{"formula": "Sr2Cl2BrI", "sg": "R3m", "case": "(11-20) surface, 9.6 Å film", "xc": "PBE+D3", "ionization potential [eV]": 6.59}
{"formula": "yttrium orthoniobate", "sg": "P2/c, no. 13", "case": "(0 0 1)-oriented surface, slab thickness = 8.0 Å", "xc": "HSE06@PBE", "electron affinity [eV]": 2.81}